{"compound": "wurtzite GaN", "space_group": "P63mc", "system": "Cd on Ga's site next to Sn on Ga's site, charge +1, spin 1/2, about Cs symmetry, nucleus: Ga with 4 N at 1.94 to 1.95 Å, 4.35 Å from the atom with the most spin, mean of 2 alike", "method": "DD-PBE0 on HSE06 geometries", "remark": "the isotropic part lacks core polarization", "isotropic ⁶⁹Ga hyperfine coupling a [MHz]": -13.7, "axial ⁶⁹Ga hyperfine coupling b (A∥ = a + 2b) [MHz]": 0.88}
{"compound": "β-gallium oxide", "space_group": "C2/m", "system": "iridium-for-gallium substitution (IrGa), charge +1, spin 1/2, on the Ga site with 6 O at a mean 2.00 Å, about Cs symmetry, nucleus: Ga with 4 O at 1.82 to 1.88 Å, 3.37 Å from the atom with the most spin, mean of 2 alike", "method": "PBEsol on HSE06 geometries", "remark": "the isotropic part lacks core polarization", "isotropic ⁶⁹Ga hyperfine coupling a [MHz]": -17.3, "axial ⁶⁹Ga hyperfine coupling b (A∥ = a + 2b) [MHz]": -0.63}